According to r2SCAN+rVV10, Dy3TiBi5 (P63/mcm) has an energy of formation of -0.8 eV/atom.
At the r2SCAN level, BaCu2Cd(CN)4 (P4/mmm) shows a net moment of 0.0 μB/atom.
At the r2SCAN level, LaThAl2 (P2_1/m) shows an energy of formation of -0.4 eV/atom.
According to r2SCAN, Sr2CaF6 (P-3m1) has an energy of formation of -4.2 eV/atom.
At the r2SCAN level, NaLi2BN2 (Pnnm) shows a density of 2.03 g/cm³, an energy above competing phases of -24 meV/atom and a cohesive energy of 4.21 eV/atom.
At the r2SCAN disordered spins, mean field level, GdPtAu (Pnma) (transition: Néel) shows a mean-field Néel temperature from disordered spins of 33 K.
At the r2SCAN level, NaMg2PS (P3m1) shows an energy of formation of -1.1 eV/atom.
At the r2SCAN+D4 level, IrAsTe (Pmn2_1) shows a net moment of 0.0 μB/atom.